Computed values

Formula  Symmetry  Case  Theory  Remark  Result
GeSSe  -  sheet, -1.5% biaxial strain in its plane  PBE+D3(BJ)  doubtful  work function φ 5.69 eV
trigonal SnGeSe4  P-3m1, No. 164  +1.2% uniaxial strain parallel to [0001]  r2SCAN+D3(BJ)  -  a-axis length 3.709 Å; c lattice constant 12.49 Å; ρ_calc 5.661 g/cm3; mean nearest-neighbour (NN) spacing 2.637 Å; smallest first-neighbour distance of tin 2.682 Å; largest Sn–ligand distance in the first coordination shell 2.682 Å